DFT results

DFT-HSE06 run on monoclinic Br2 Cl4 Nb1 Tl2 (C2/m, No. 12) finished: computed E_g = 1.46 eV